Simulation summary

| crystal | space group | case | method | result |
|---|---|---|---|---|
| CaSr5O6 | C2/m | (010)-plane biaxial strain: -2% | rigid-ion Morse (force field) | V/N 16.0 Å³ per atom |
| FeZr5 | C2/m | - | SevenNet-l3i5 (machine-learned potential) | E_form -0.05 eV/atom |
| AlCu3Ni3Ru | R3m | - | SOGGA | average DOS within approximately ±0.2 eV of the Fermi level 0.956 states/eV per atom |
| Sc5AgS8 | F-43m | -1% biaxial strain in the (111) plane | SevenNet-l3i5 (machine-learned potential) | V/N 22.1 Å³ per atom |